First-principles data

crystal  space group  system  method  result
Au8In2Bi  #2  -1.6% biaxial strain parallel to (100)  r²SCAN  volume 20 Å³ per atom
NbPt3  #221  -  PBEsol+D3(BJ)  density of states within about 0.2 eV of the Fermi level 1.291 states/eV per atom; mean Fermi velocity 2.647 10⁵ m/s; shear modulus (Hill average) 101.6 GPa; Young's modulus (Hill average) 274.3 GPa; elastic constant C11 417.3 GPa; elastic constant C12 246.8 GPa
Nb2VS2Se4  #156  -  LDA  density of states within about 0.2 eV of the Fermi level 0.931 states/eV per atom; spin polarisation near the Fermi level -9.38 %; largest spin moment on one atom 0.343 μB
CsCoS2  #71  -  TASK  magnetic moment 1.0 μB per atom